Formula, Symmetry, Method, Result
rhombohedral ScPuSe2, R-3m, r²SCAN, interband part of Im ε(ω) at a photon energy of 3 eV 1.8; interband part of Im ε(ω) at a photon energy of 5 eV 8.0
tetragonal Sr2PdCu3As4, P-4m2, r²SCAN, interband part of Im ε(ω) at a photon energy of 0.5 eV 68; interband part of Im ε(ω) at a photon energy of 0.75 eV 54; interband part of Im ε(ω) at a photon energy of 1 eV 27; interband part of Im ε(ω) at a photon energy of 1.25 eV 10; interband part of Im ε(ω) at a photon energy of 1.5 eV 5.9; interband part of Im ε(ω) at a photon energy of 2 eV 5.0
cubic Ti3IrAl2C, Fd-3m, r²SCAN, interband part of Im ε(ω) at a photon energy of 3 eV 13; interband part of Im ε(ω) at a photon energy of 5 eV 9.5
monoclinic Sr3Cu4Al2, C2/m, r²SCAN, interband part of Im ε(ω) at a photon energy of 3 eV 4.0; interband part of Im ε(ω) at a photon energy of 5 eV 4.9
cubic LaScMgGa, F-43m, r²SCAN, interband part of Im ε(ω) at a photon energy of 0.5 eV 7.7; interband part of Im ε(ω) at a photon energy of 0.75 eV 34; interband part of Im ε(ω) at a photon energy of 1 eV 39; interband part of Im ε(ω) at a photon energy of 1.25 eV 27; interband part of Im ε(ω) at a photon energy of 1.5 eV 25; interband part of Im ε(ω) at a photon energy of 2 eV 26
orthorhombic BaPdGa4, Pmma, r²SCAN, interband part of Im ε(ω) at a photon energy of 0.5 eV 47; interband part of Im ε(ω) at a photon energy of 0.75 eV 30; interband part of Im ε(ω) at a photon energy of 1 eV 30; interband part of Im ε(ω) at a photon energy of 1.25 eV 31; interband part of Im ε(ω) at a photon energy of 1.5 eV 29; interband part of Im ε(ω) at a photon energy of 2 eV 22
tetragonal HfPd4Zn2Ga, P4/mmm, r²SCAN, interband part of Im ε(ω) at a photon energy of 3 eV 14; interband part of Im ε(ω) at a photon energy of 5 eV 8.4
orthorhombic LaCu5Ga2, Immm, r²SCAN, interband part of Im ε(ω) at a photon energy of 0.5 eV 104; interband part of Im ε(ω) at a photon energy of 0.75 eV 64; interband part of Im ε(ω) at a photon energy of 1 eV 46; interband part of Im ε(ω) at a photon energy of 1.25 eV 36; interband part of Im ε(ω) at a photon energy of 1.5 eV 24; interband part of Im ε(ω) at a photon energy of 2 eV 9.7
ZrPd9Al2, P4/mmm, r²SCAN, interband part of Im ε(ω) at a photon energy of 3 eV 13; interband part of Im ε(ω) at a photon energy of 5 eV 6.5
tetragonal EuScAs, I4/mmm, r²SCAN, interband part of Im ε(ω) at a photon energy of 0.5 eV 32; interband part of Im ε(ω) at a photon energy of 0.75 eV 17; interband part of Im ε(ω) at a photon energy of 1 eV 9.5; interband part of Im ε(ω) at a photon energy of 1.25 eV 7.3; interband part of Im ε(ω) at a photon energy of 1.5 eV 6.8; interband part of Im ε(ω) at a photon energy of 2 eV 7.3
orthorhombic PtCu5Al2, Pbam, r²SCAN, interband part of Im ε(ω) at a photon energy of 0.5 eV 133; interband part of Im ε(ω) at a photon energy of 0.75 eV 52; interband part of Im ε(ω) at a photon energy of 1 eV 25; interband part of Im ε(ω) at a photon energy of 1.25 eV 14; interband part of Im ε(ω) at a photon energy of 1.5 eV 8.7; interband part of Im ε(ω) at a photon energy of 2 eV 8.4
hexagonal LaScGa4, P6/mmm, r²SCAN, interband part of Im ε(ω) at a photon energy of 0.5 eV 36; interband part of Im ε(ω) at a photon energy of 0.75 eV 36; interband part of Im ε(ω) at a photon energy of 1 eV 33; interband part of Im ε(ω) at a photon energy of 1.25 eV 33; interband part of Im ε(ω) at a photon energy of 1.5 eV 35; interband part of Im ε(ω) at a photon energy of 2 eV 20